formula, symmetry, case, functional, remark, result
Sr2GaTaO6, C2/m, lattice fixed to that of Sr2InTaO6, DFT (PBE), -, average nearest-neighbor distance ⟨dNN⟩ 2.172 Å; average of the 6 shortest interatomic distances from the Ga site 2.091 Å
CdZnTe2, Pmm2, "+1.5% biaxial strain in the (001) plane, other dimensions held", DFT (PBE), -, average nearest-neighbor distance ⟨dNN⟩ 2.775 Å; shortest Te–X distance (X in the first shell) 2.727 Å; largest Te–ligand distance in the first coordination shell 2.874 Å
SnCdTe2, R3m, [1-100]–[11-20] shear strain: +1.5%, PBE+D3(BJ), -, average nearest-neighbor distance ⟨dNN⟩ 2.839 Å; shortest Sn–X distance (X in the first shell) 2.864 Å; largest Sn–ligand distance in the first coordination shell 2.969 Å
MnFe2Pt4Ni5, Pmmm, "uniaxial strain ∥ [100]: +2%, transverse dimensions constant", DFT (PBEsol), -, average nearest-neighbor distance ⟨dNN⟩ 2.573 Å; shortest Mn–X distance (X in the first shell) 2.604 Å; largest Mn–ligand distance in the first coordination shell 2.622 Å
LaScGe, I4/mmm, lattice fixed to that of LaScSb, DFT (PBEsol), -, average nearest-neighbor distance ⟨dNN⟩ 3.078 Å; average of the 9 shortest interatomic distances from the Ge site 3.168 Å
WSTe, -, isolated sheet, DFT (PBEsol), -, average nearest-neighbor distance ⟨dNN⟩ 2.514 Å; distance between the outermost atomic planes 3.386 Å; cell parameter a 3.319 Å; average of the 6 shortest interatomic distances from the W site 2.562 Å
IrO2, -, isolated sheet, DFT (PBE), -, average nearest-neighbor distance ⟨dNN⟩ 2.031 Å; distance between the outermost atomic planes 1.805 Å; cell parameter a 3.152 Å; average of the 6 shortest interatomic distances from the Ir site 2.031 Å
Al2O3, R-3, "-4.5% biaxial strain in (0001), no Poisson relaxation", DFT (PBE), -, average nearest-neighbor distance ⟨dNN⟩ 1.808 Å; shortest O–X distance (X in the first shell) 1.790 Å; largest O–ligand distance in the first coordination shell 1.981 Å
CaCuAlSb2, P3m1, "+1.5% biaxial strain in (0001), no Poisson relaxation", DFT (PBEsol), -, average nearest-neighbor distance ⟨dNN⟩ 2.722 Å; shortest Sb–X distance (X in the first shell) 2.587 Å; largest Sb–ligand distance in the first coordination shell 2.766 Å
NbW2MoS8, Pmm2, "+2% biaxial strain in (010), no Poisson relaxation", PBE+D3(BJ), -, average nearest-neighbor distance ⟨dNN⟩ 2.423 Å; shortest Mo–X distance (X in the first shell) 2.426 Å; largest Mo–ligand distance in the first coordination shell 2.434 Å
FePb2TaO6, Fm-3m, "uniaxial strain ∥ [001]: -3%, transverse dimensions constant", DFT (PBE), not the ground state, average nearest-neighbor distance ⟨dNN⟩ 2.142 Å; shortest O–X distance (X in the first shell) 1.948 Å; largest O–ligand distance in the first coordination shell 2.043 Å
Na3VO4, I-42m, lattice fixed to that of Ag3VO4, DFT (r2SCAN), -, average nearest-neighbor distance ⟨dNN⟩ 1.945 Å; average of the 4 shortest interatomic distances from the Na site 2.319 Å